Computed values

1. a-InGaZnO (In:Ga:Zn = 1:3:6), Zn atom (bonded to 4 O; to 5 O without the defect; 3.51 Å from the defect) at an O vacancy with one H 4.2 Å away (charge -1; as H on metal; the missing O was bonded to 1 Ga and 3 Zn; the metals nearest to the vacant site are Zn at 1.4 Å, Zn at 1.4 Å, Zn at 1.6 Å, Zn at 3.4 Å and Zn at 3.4 Å): LAK on r2SCAN geometries (remark: such values missed their lab check; a learned potential made the glass; metals trap two of the electrons, and in HSE06 such forms are almost never as stable as charge +1) quadrupole coupling C_Q of ⁶⁷Zn -26.8 MHz